Calculated properties

Within r2SCAN+U, MoSr$_2$O$_4$ [No. 56] is found to have a volume per atom of 14.5 Å³/atom.